r2SCAN predicts that Cd4SSe2Te (P3m1) (remark: doubtful) has a c-axis phonon thermal conductivity κ_ph at T = 300 K of 4.067 W/m-K.
PBEsol gives BaLa (P-3m1) (remark: doubtful) an average Fermi velocity of 2.252 10⁵ m/s.
PBEsol gives BaZnCdO3 (barium zinc cadmium oxide) (Imm2) (remark: doubtful) an average ε_∞ of 5.246 and an orientationally averaged refractive index in the long-wavelength limit of 2.290.
Stillinger-Weber (force field) predicts that ordered Cd0.8Zn0.2Se0.2Te0.8 (I-4m2) (-2.25% biaxial strain in (001), no Poisson relaxation) has a lowest optical phonon frequency at Γ (imaginary shown as negative) of 41.37 cm^-1.
PBEsol predicts that niobium monoarsenide (P4/nmm) (in the HfAs lattice) has a mean density of states in a window of roughly ±0.2 eV centred on E_F of 0.785 states/eV per atom, an average Fermi velocity of 4.253 10⁵ m/s, an intraband plasma frequency ω_p (isotropic average) of 5.411 eV, a Drude plasma frequency for light polarized in the basal plane of 6.218 eV, an ω_p ∥ c of 3.240 eV and a direction-averaged ρλ of 8.544 10⁻¹⁶ Ω m².
HSE06 predicts that Ag2 S3 Se1 Si1 Zn1 (Cm) has a lowest optical phonon frequency at Γ (imaginary shown as negative) of 48.95 cm^-1.
WC predicts that intermetallic CaLaPdAu (Amm2) has a mean density of states in a window of roughly ±0.2 eV centred on E_F of 0.665 states/eV per atom and an average Fermi velocity of 4.268 10⁵ m/s.
PBEsol gives ordered Mg0.25Cd0.5Zn0.25Te (Cm) an enthalpy of formation of -0.48 eV atom⁻¹.
PET-OMAD-S (machine-learned potential) predicts that TiPd2 (I4/mmm) (+3% uniaxial strain along [100]) has an average volume per atom of 14.9 Å^3/atom.
MACE-MPA-0 (machine-learned potential) predicts that PbSn4O9 (lead tin oxide) (C2) (remark: doubtful: the cell is unstable against strain in DFT) has a Voigt–Reuss–Hill shear modulus of 19.91 GPa, a Young's modulus (Voigt–Reuss–Hill average) of 54.91 GPa, a ν_VRH of 0.379, a polycrystalline longitudinal sound velocity of 4.093 km/s, a polycrystalline transverse sound velocity of 1.809 km/s and a Debye characteristic temperature from elastic data of 240.7 K.
HSE06 gives La2YCu3O6 (C2/m) (remark: doubtful: it includes the strain energy of another functional's geometry) an energy relative to the composition-weighted average of LaCuO2 and YCuO2 in their R-3m forms of 8.742 meV/atom.
r2SCAN predicts that copper(I) tetracyanoborate (P-43m) ((001) in-plane biaxial strain of -1.6%) (remark: without LO-TO splitting) has a highest-frequency Γ mode without LO–TO splitting of 2317 cm^-1.